DFT results

We ran r²SCAN on an In atom (bonded to 5 O; to 4 O without the defect; 3.40 Å from the defect) at an O vacancy (charge +2; the missing O was bonded to 1 In, 1 Ga and 1 Zn; nearest metals Zn at 2.2 Å, Ga at 3.0 Å, Zn at 3.4 Å, In at 3.4 Å and Zn at 3.4 Å) in low-density a-InGaZnO4 (ρ = 5.24 g/cm³) (remark: not checked against measurements; a learned potential made the glass; the structure isn't a minimum in HSE06; includes a lasting rearrangement of the glass; without the cell's charged background, about 0.2 eV higher per unit of positive charge; with the core hole its sign may differ) and found that its initial-state In 1s binding-energy shift (relative to its element's mean in the defect-free film) is -0.24 eV and its initial-state In 1s binding-energy shift (relative to the same atom without the defect) is -0.20 eV.